| Crystal | Space group | Case | Functional | Remark | Average electron effective mass [m_0] |
|---|---|---|---|---|---|
| InAl₃P₂As₂ | P3m1 | - | PBEsol | - | 0.33 |
| WMoS₄ | Pm | under biaxial strain of +0.75% in the (001) plane | LDA | doubtful | 0.63 |
| TiGeSi₂O₈ | P3m1 | 5 GPa | r2SCAN | doubtful | 5.18 |
| Zn₂CdTe₃ | Cmc2₁ | - | PBE | - | 0.07 |
| Cs₂MnNiI₆ | P3̄m1 | -2.4% [11̄00] uniaxial strain | PBE | doubtful | 1.52 |
| cubic perovskite PbSnO₃ | - | - | r2SCAN | - | 0.27 |
| Sc₂GaAl₃N₆ | Cm | - | PBEsol | - | 0.36 |
| MgSn₂TeO₆ | Fm3̄m | - | TPSS | - | 0.49 |
| K₂Se | P6₃/mmc | 0.5 GPa | PBE | - | 0.25 |
| WMoSe₂Te₂ | P6̄m2 | under biaxial strain of +0.5% in the (0001) plane | rev-vdW-DF2 | - | 0.46 |
| TeMoO₆ | P4mm | - | r2SCAN | - | 0.36 |
| TiGeSi₄N₈ | F4̄3m | - | PBEsol | doubtful | 2.00 |
| Sr₃ZrHfTiO₉ | Amm2 | - | r2SCAN | - | 0.80 |
| SrCaTi₂O₆ | Cmcm | under biaxial strain of +1% in the (001) plane | PBEsol | doubtful: differences from other cells or methods may come from unequal k-meshes, smearings or other settings | 0.68 |
| MgZn3Se2Te2 | P3m1 | - | LDA | - | 0.12 |
| CuBiTeCl₂ | Cmcm | - | LDA (VWN) | - | 0.35 |
| Sn₂Si₂SO₇ | Cm | - | r2SCAN | - | 0.33 |
| YScGa₄N₆ | Cm | under biaxial strain of -1.2% in the (001) plane | rev-vdW-DF2 | - | 0.42 |
| Ba2BeO3 | Cmce | - | PBEsol | - | 0.65 |
| InScO₃ | P3m1 | - | LDA | - | 0.36 |
| SrZrO₃ | Amm2 | - | PBE | - | 0.67 |
| ZrS₂ | P3̄m1 | under biaxial strain of -0.5% in the (0001) plane | TASK | - | 0.61 |
| W2Mo2SeTe7 | P3m1 | - | rev-vdW-DF2 | - | 0.58 |
| Zn₃SeTe₂ | P3m1 | - | GLLB-SC | - | 0.12 |